Relaxed structures from a DFT study of La on Al's site next to a vacancy of O in Al2O3 (R-3c)

They can include metastable forms, forms that only their symmetry keeps from distorting, and reference structures, such as a clean host or a free molecule. Many lattices were held, and may come from another functional. Learned potentials proposed many of the starting structures, and made any amorphous part.

A supercell with the defect (151 Al, 1 La and 227 O atoms, charge +2), relaxed in r2SCAN:
379
Lattice="4.7596 8.2438 12.9963 -4.7596 8.2438 -12.9963 -11.8989 6.8698 8.6642" pbc="T T T"
Al -4.753 8.242 -11.047
Al -7.158 9.652 -10.542
O -5.495 9.497 -9.753
Al -9.535 10.997 -8.895
Al -4.759 8.244 -8.406
O -3.839 6.869 -7.586
O -6.41 8.134 -7.585
O -4.027 9.737 -7.588
O -6.21 10.997 -7.579
Al -7.14 9.616 -6.735
Al -2.379 6.871 -6.255
Al -9.517 10.99 -6.255
Al -4.758 10.985 -6.26
O -3.305 5.497 -5.421
O -5.489 6.758 -5.418
O -7.865 8.356 -5.417
O -3.109 8.358 -5.418
O -5.676 9.618 -5.419
O -7.862 10.879 -5.42
O -3.111 10.881 -5.414
O -10.238 12.471 -5.413
O -5.46 12.49 -5.412
O -12.789 13.699 -5.432
Al -2.377 4.15 -4.571
Al -4.761 8.241 -4.572
Al -11.878 12.344 -4.578
Al -2.349 12.291 -4.553
Al -7.159 12.356 -4.572
Al -4.763 5.494 -4.085
Al -7.135 9.616 -4.088
Al -2.378 9.602 -4.082
Al -9.518 13.743 -4.086
Al -4.834 13.704 -4.076
Al -14.203 13.763 -4.104
O -1.648 2.885 -3.256
O -1.655 5.399 -3.256
O -4.031 6.984 -3.253
O -6.215 8.245 -3.251
O -8.787 9.507 -3.253
O -4.026 9.513 -3.25
O -11.173 11.1 -3.251
O -6.398 11.111 -3.259
O -13.369 12.356 -3.256
O -8.601 12.36 -3.251
O -1.456 8.247 -3.246
O -1.647 11.121 -3.248
O -3.817 12.401 -3.238
O -11.171 13.625 -3.247
O -6.435 13.627 -3.245
O -1.577 13.686 -3.233
O -13.531 15.229 -3.225
Al -7.139 6.869 -2.408
Al -2.383 6.876 -2.405
Al -9.519 10.987 -2.408
Al -4.747 10.993 -2.398
Al -11.883 15.117 -2.398
Al -7.13 15.133 -2.398
Al -2.371 4.138 -1.921
Al -4.765 8.243 -1.925
Al -11.886 12.375 -1.926
Al -7.151 12.364 -1.923
Al -2.407 12.482 -1.873
Al -14.267 16.483 -1.931
O -0.726 4.066 -1.081
O -3.113 5.618 -1.084
O -5.683 6.87 -1.085
O -0.925 6.888 -1.079
O -7.867 8.132 -1.085
O -3.115 8.139 -1.086
O -10.248 9.729 -1.09
O -5.485 9.731 -1.083
O -0.737 9.735 -1.081
O -12.816 10.999 -1.086
O -8.061 10.99 -1.087
O -3.298 11.016 -1.083
O -5.495 12.247 -1.089
O -10.244 12.255 -1.085
O -0.719 12.288 -1.078
O -12.625 13.849 -1.08
O -7.861 13.856 -1.081
O -15.206 15.102 -1.1
O -10.438 15.114 -1.082
O -5.649 15.11 -1.089
O -12.627 16.376 -1.077
O -7.858 16.374 -1.084
O -0.826 1.659 -1.048
O -3.093 13.838 -0.917
Al -4.763 5.501 -0.244
Al -7.14 9.617 -0.242
Al -2.406 9.623 -0.249
Al -14.268 13.745 -0.235
Al -9.514 13.74 -0.239
Al -4.796 13.706 -0.231
Al -0.013 2.786 0.24
Al -7.141 6.872 0.238
Al -2.385 6.875 0.241
Al -9.517 10.993 0.24
Al -4.768 10.986 0.249
Al -11.894 15.111 0.243
Al -7.142 15.114 0.246
Al -0.008 10.879 0.258
Al -2.603 15.091 0.337
O -1.414 13.763 1.044
O -1.583 16.519 0.996
O -1.663 2.637 1.13
O -4.037 4.238 1.088
O -6.222 5.498 1.083
O -1.462 5.503 1.091
O -4.033 6.762 1.082
O -6.412 8.355 1.081
O -1.652 8.362 1.083
O -8.596 9.618 1.075
O -3.838 9.619 1.082
O -11.171 10.887 1.076
O -6.414 10.879 1.083
O -1.652 10.883 1.082
O -13.552 12.481 1.081
O -8.795 12.477 1.082
O -4.057 12.468 1.116
O -10.978 13.742 1.083
O -6.239 13.729 1.084
O -13.553 15.004 1.078
O -8.791 15.002 1.083
O -11.17 16.594 1.085
O -6.418 16.602 1.089
O -13.358 17.861 1.085
O -8.598 17.859 1.082
O -4.132 15.01 1.161
Al -2.394 4.143 1.934
Al -9.516 8.249 1.919
Al -4.765 8.243 1.924
Al -0.009 8.225 1.925
Al -11.896 12.372 1.925
Al -7.153 12.358 1.928
Al -2.402 12.354 1.926
Al -14.274 16.483 1.924
Al -9.515 16.483 1.922
Al -4.8 16.516 1.97
Al -4.769 5.5 2.405
Al -0.011 5.488 2.396
Al -11.884 9.636 2.398
Al -7.14 9.619 2.406
Al -2.385 9.612 2.41
Al -9.519 13.74 2.408
Al -4.792 13.737 2.437
Al -11.891 17.839 2.395
Al -7.154 17.863 2.401
Al -0.014 13.735 2.499
O -5.686 4.123 3.249
O -7.875 5.383 3.249
O -3.116 5.387 3.248
O -5.49 6.983 3.248
O -0.731 6.978 3.25
O -8.061 8.246 3.243
O -3.303 8.244 3.249
O -10.239 9.519 3.231
O -5.488 9.507 3.247
O -12.632 11.109 3.243
O -7.869 11.104 3.248
O -10.444 12.369 3.248
O -12.63 13.632 3.247
O -3.101 13.636 3.233
O -0.729 15.227 3.247
O -3.292 16.491 3.244
O -10.248 17.747 3.245
O -12.621 19.345 3.237
O -7.868 19.348 3.244
O -3.12 2.873 3.274
O -0.922 4.124 3.259
O -0.726 9.507 3.251
O -3.107 11.102 3.252
O -5.69 12.363 3.262
O -0.931 12.362 3.252
O -7.872 13.629 3.252
O -10.249 15.226 3.251
O -5.501 15.232 3.279
O -12.824 16.489 3.253
O -8.065 16.489 3.252
O -5.499 17.754 3.258
Al -0.005 2.748 4.087
Al -7.139 6.876 4.085
Al -2.392 6.871 4.084
Al -9.518 10.998 4.089
Al -4.765 10.988 4.094
Al 0.004 10.985 4.095
Al -11.897 15.109 4.09
Al -7.152 15.113 4.1
Al -2.39 15.116 4.104
Al -9.498 19.215 4.074
Al -11.824 20.553 4.534
Al -2.395 4.118 4.573
Al -4.764 8.246 4.573
Al -0.012 8.244 4.565
Al -9.514 8.264 4.573
Al -11.895 12.366 4.576
Al -7.14 12.366 4.578
Al -2.386 12.361 4.58
Al -9.522 16.48 4.572
Al -4.771 16.485 4.595
O -4.036 4.009 5.419
O 0.746 4.035 5.443
O -6.408 5.608 5.412
O -1.675 5.603 5.403
O 0.912 6.84 5.386
O -8.579 6.881 5.398
O -3.843 6.87 5.415
O -6.405 8.135 5.415
O -1.653 8.129 5.414
O -11.168 8.164 5.363
O -8.784 9.737 5.415
O -4.03 9.731 5.413
O 0.74 9.705 5.433
O -10.974 10.996 5.413
O -6.215 10.993 5.418
O -1.452 10.986 5.413
O -8.789 12.257 5.415
O -4.03 12.257 5.413
O 0.729 12.251 5.413
O -11.17 13.853 5.416
O -6.413 13.851 5.421
O -1.649 13.851 5.408
O -8.6 15.114 5.417
O -3.835 15.112 5.415
O -11.173 16.377 5.419
O -6.415 16.378 5.426
O -8.788 17.967 5.413
O -4.031 17.971 5.417
O -10.965 19.206 5.407
O -6.222 19.237 5.417
O -8.793 20.491 5.409
Al -0.062 5.501 6.224
Al -11.882 9.598 6.244
Al -4.765 5.491 6.258
Al -7.136 9.621 6.257
Al -2.388 9.617 6.257
Al -9.516 13.739 6.255
Al -4.763 13.737 6.26
Al -0.003 13.741 6.264
Al -11.907 17.855 6.256
Al -7.136 17.859 6.259
Al 2.385 6.874 6.512
Al -7.125 6.873 6.738
Al -2.408 6.873 6.732
Al -9.52 10.995 6.735
Al -4.761 10.993 6.741
Al -0.012 10.993 6.736
Al -11.895 15.109 6.734
Al -7.136 15.111 6.742
Al -2.382 15.111 6.747
Al -9.513 19.22 6.716
O -3.3 5.491 7.58
O -10.084 6.742 7.594
O -0.738 6.735 7.554
O -5.483 6.755 7.584
O 1.642 8.221 7.623
O -7.849 8.359 7.583
O -3.111 8.357 7.579
O -10.445 9.619 7.579
O -5.675 9.621 7.585
O -0.924 9.62 7.574
O -7.869 10.88 7.584
O -3.107 10.88 7.581
O 1.644 10.866 7.571
O -10.243 12.484 7.582
O -5.487 12.477 7.581
O -0.729 12.476 7.578
O -8.06 13.742 7.583
O -3.3 13.738 7.58
O -10.248 15.006 7.581
O -5.484 15.003 7.581
O -7.866 16.597 7.583
O -10.451 17.864 7.598
O -5.681 17.863 7.583
O -7.879 19.118 7.581
O -10.312 20.715 7.569
O 1.582 5.588 7.699
Al -4.761 8.243 8.426
Al -0.086 8.245 8.427
Al -9.497 8.265 8.414
Al -11.896 12.389 8.414
Al -7.138 12.366 8.416
Al -2.38 12.366 8.424
Al -9.503 16.477 8.42
Al -4.755 16.486 8.423
Al -11.738 20.333 8.625
Al -7.128 9.619 8.902
Al -2.395 9.625 8.914
Al 2.36 9.711 8.881
Al -9.514 13.737 8.898
Al -4.757 13.739 8.904
Al -7.134 17.854 8.904
Al 2.337 6.847 9
O 3.222 8.272 9.579
O -4.027 6.982 9.749
O 0.691 6.962 9.69
O -10.994 8.223 9.716
O -6.214 8.245 9.749
O -1.463 8.243 9.731
O -8.792 9.503 9.745
O -4.033 9.506 9.749
O 0.743 9.493 9.746
O -6.409 11.103 9.748
O -1.649 11.1 9.748
O -8.596 12.365 9.746
O -3.837 12.364 9.747
O 0.921 12.36 9.741
O -11.168 13.625 9.747
O -6.406 13.626 9.743
O -1.651 13.628 9.745
O -8.785 15.219 9.747
O -4.029 15.225 9.746
O -6.213 16.486 9.745
O -11.184 21.857 9.651
O -11.171 11.106 9.752
O -10.968 16.451 9.756
O -8.785 17.739 9.752
O -11.15 19.229 9.838
Al -9.517 10.99 10.575
Al -4.757 10.99 10.586
Al -0.005 10.981 10.597
Al -7.129 15.111 10.575
Al -9.474 19.212 10.623
Al -4.754 8.243 11.071
Al 0.141 8.195 11.098
Al -7.129 12.356 11.057
Al -2.382 12.367 11.07
Al -9.511 16.481 11.069
Al -4.754 16.487 11.07
O -10.255 9.721 11.911
O -5.484 9.726 11.91
O -0.695 9.705 11.918
O -8.064 10.987 11.909
O -3.296 10.987 11.911
O 1.437 11.027 11.925
O -10.252 12.242 11.898
O -5.489 12.252 11.915
O -0.741 12.254 11.917
O -7.86 13.848 11.895
O -3.108 13.851 11.91
O -10.447 15.11 11.904
O -5.68 15.109 11.913
O -7.864 16.374 11.91
O -10.234 17.96 11.935
O -10.249 20.506 11.908
O 1.734 8.161 12.024
Al -9.515 13.732 12.643
Al -7.132 9.613 12.745
Al -2.362 9.61 12.743
Al -4.752 13.736 12.747
Al -7.13 17.865 12.749
Al 2.317 9.701 12.815
Al -9.518 10.974 13.22
Al -4.747 10.983 13.227
Al -0.022 11.009 13.24
Al -7.124 15.122 13.219
Al -9.516 19.241 13.248
O -8.775 12.473 14.048
O -8.802 15.014 14.038
O 0.922 9.635 14.122
O -6.407 10.863 14.063
O -1.657 10.88 14.079
O -4.038 12.478 14.075
O -6.246 13.74 14.092
O -4.038 14.999 14.072
O -6.411 16.603 14.069
O -8.589 17.878 14.065
Al -7.121 12.326 14.881
Al -2.384 12.37 14.917
Al -9.488 16.521 14.887
Al -4.758 13.747 15.393
O -5.695 12.349 16.209
O -5.488 15.228 16.226
O -8.079 16.504 16.201
O -7.99 13.659 16.31
Al -7.095 15.19 17.117
Al -2.375 12.37 17.566
O -6.354 13.789 18.315
Al -4.722 13.766 19.209
La -7.536 14.657 20.167
